{"formula": "HfZr5AlAs2", "sg": "No. 38", "xc": "DFT-r2SCAN", "ρ [g/cm³]": 7.400, "⟨dNN⟩ [Å]": 2.800, "a [Å]": 3.883, "cell length b [Å]": 12.72, "lattice parameter c [Å]": 7.370, "mean Zr–neighbor distance (11 nearest neighbors) [Å]": 3.075}